| Compound | Space group | Case | Theory | Result |
|---|---|---|---|---|
| Ca3MoO6 | R-3c | - | r2SCAN | net magnetization 0.00 μB per atom |
| ScCu4Ag | F-43m | - | r2SCAN | calculated band gap 0.00 eV |
| Ruddlesden-Popper Sr3Fe2O6 | - | - | a learned potential, on slabs that it relaxed and DFT didn't | ⟨γ⟩_Wulff (MLIP-relaxed slabs, not DFT-relaxed) 0.99 J/m^2; surface area share of the dominant form in the equilibrium morphology (slabs relaxed by ML potential, not DFT) 46 %; Wulff shape flatness (MLIP-relaxed slabs, no DFT relaxation) 1.14; Wulff shape elongation (MLIP-relaxed slabs, no DFT relaxation) 1; ECS sphericity from MLFF-relaxed slabs without DFT relaxation 0.89 |
| Ru2Al2Ge | I4/mmm | - | r2SCAN | incompressibility 199 GPa |
| Mg9ScZr8N18 | C2/m | slab: large | r2SCAN | F adsorption energy (r2SCAN) -0.16 eV |
| YFe3GaB | P6/mmm | - | r2SCAN | net magnetization 0.00 μB per atom |
| kappa-Co3AlC | - | - | r2SCAN | max. atomic moment 0.99 μB; saturation magnetic polarisation J_s 0.65 T; absolute DOS spin polarization at E_F 5 %; FM stabilisation energy against the most favourable competing order 19.3 meV per magnetic atom |
| CrCo4GeB2 | I4/mcm | - | r2SCAN | calculated band gap 0.00 eV |
| LuPtSn | P-62m | - | PBEsol | elastic shear modulus 58 GPa; E 152 GPa |
| AgCu2SbS4 | I-4 | - | HSE06+D3 | net magnetization 0.00 μB per atom |
| Ti6Ni17Ge4Si3 | I4mm | - | PBEsol | net magnetization 0.00 μB per atom |
| RbWO3(100) slab | Pm-3m | - | r2SCAN | r2SCAN E_ads(H2, molecular) -0.38 eV |
| Ca2InGaO5 | Ima2 | - | r2SCAN | average volume per atom 13.3 Å3/atom |
| MgHgZn2Se4 | I-42m | - | r²SCAN+rVV10 | ΔH_f -0.82 eV atom⁻¹ |
| Bi4Ga5Rh3O18 | P2 | - | r2SCAN | net magnetization 0.00 μB per atom |
| Er3WN3(001) slab | P4/nmm | - | r2SCAN | vacuum work function 2.48 eV |